Computed values

The reaction O-H* + MoO2Cl2 → O-MoO2Cl* + HCl at a full inhibitor layer of hexamethyldisilazane (bound by SiMe3(NHSiMe3) + H* → SiC3H9* + SiC3H11N; 2.7 per nm²), less one molecule per cell, on amorphous Al2O3 with 7.2 OH per 100 Å² of surface (supercell area 1.11 nm², p_gas = 10 Pa) was studied in transition-state theory on r2SCAN+rVV10 (remark: not checked against measurements; one patch of a glass that a learned potential made; the slab has a lower form; with estimated vibrations), where its common logarithm of the net per-site reaction rate in s⁻¹ at 250 °C, competition from other reactions ignored equals 0.2, its common logarithm of the net per-site reaction rate in s⁻¹ at 400 °C, competition from other reactions ignored equals 0.0 and its common logarithm of the net per-site reaction rate in s⁻¹ at 550 °C, competition from other reactions ignored equals -0.1. The reaction CH3O3S* + H2 → MeSO3H + H* at a full inhibitor layer of methanesulfonic acid (bound by MeSO3H + NH2* → CH3SO3* + NH3; 3.4 per nm²) on a-Si3N4 surface bearing 4.3 NH2 groups and 4.3 NH groups per nm² (supercell area 1.16 nm², p_gas = 10 Pa) was studied in transition-state theory on HSE06-D3(BJ)//r2SCAN+rVV10 (remark: r2SCAN+rVV10 missed its lab check on layers' densities and losses; its edge-sharing tetrahedra may be unusually reactive; one patch of a glass that a learned potential made; the loss may only thin the layer; the slab has a lower form), where its common logarithm of the net per-site reaction rate in s⁻¹ at 150 °C, competition from other reactions ignored equals -22.6, its common logarithm of the net per-site reaction rate in s⁻¹ at 250 °C, competition from other reactions ignored equals -17.9, its common logarithm of the net per-site reaction rate in s⁻¹ at 350 °C, competition from other reactions ignored equals -14.7 and its common logarithm of the net per-site reaction rate in s⁻¹ at 450 °C, competition from other reactions ignored equals -12.4. Within transition-state theory on r2SCAN+rVV10, the reaction [C5H4N]* + HfCp(NMe2)3 → NMe2* + [C5H4N]Hf(C5H5)(NMe2)2* (HfCp(NMe2)3 = (cyclopentadienyl)tris(dimethylamido)hafnium) at a full inhibitor layer of pyridine (bound by pyridine → C5H4N* + ½ H2; 4.7 per nm²), less one molecule per cell, on W (110), bare (supercell area 1.48 nm², p_gas = 10 Pa) (remark: not checked against measurements; a structure isn't fully relaxed; from a constrained structure, not a true saddle; the final products' energy is unknown; with estimated vibrations) is found to have a common logarithm of the net per-site reaction rate in s⁻¹ at 150 °C, competition from other reactions ignored of -22.4, a common logarithm of the net per-site reaction rate in s⁻¹ at 250 °C, competition from other reactions ignored of -19.5 and a common logarithm of the net per-site reaction rate in s⁻¹ at 350 °C, competition from other reactions ignored of -17.5. The reaction O-[C4H12NSi]* + Zr(NMe2)4 → O-Zr(NMe2)3* + [C4H12NSi]NMe2 (Zr(NMe2)4 = tetrakis(dimethylamido)zirconium) at a full inhibitor layer of bis(dimethylamino)dimethylsilane (bound by SiMe2(NMe2)2 + H* → SiC4H12N* + C2H7N; 2.1 per nm²), less one molecule per cell, on amorphous SiO2 with 4.1 OH per 100 Å² of surface (supercell area 1.45 nm², p_gas = 10 Pa) was studied in transition-state theory on optB88-vdW//r2SCAN+rVV10 (remark: not checked against measurements; one patch of a glass that a learned potential made; the reference layer relaxed to a lower form; the slab has a lower form; with estimated vibrations), where its common logarithm of the net per-site reaction rate in s⁻¹ at 150 °C, competition from other reactions ignored equals -10.2, its common logarithm of the net per-site reaction rate in s⁻¹ at 250 °C, competition from other reactions ignored equals -9.3 and its common logarithm of the net per-site reaction rate in s⁻¹ at 350 °C, competition from other reactions ignored equals -8.6.